Simulation summary

Within MACE-MPA-0 (machine-learned potential), MgZnO2 (magnesium zinc oxide) (P4/mmm) is found to have an alloy formation enthalpy from the Fm-3m parent compounds MgO and ZnO of -9.111 meV per atom.